DFT results

Calculations on intermetallic Ag₂HgZn₂ (I4/mmm) with r2SCAN+rVV10 yield an enthalpy of formation of 0.01 eV/atom.
Calculations on MoRe3Os4 (P-6m2) with DFT (r2SCAN) yield an enthalpy of formation of -0.02 eV/atom.
Calculations on As₄Cs₂P₃Tl (Cc) with r2SCAN+rVV10 yield an enthalpy of formation of -0.31 eV/atom.
Calculations on the cesium silver tantalum telluride CsAg₂TaTe₄ (Ama2) with DFT (r2SCAN) yield an enthalpy of formation of -0.56 eV/atom.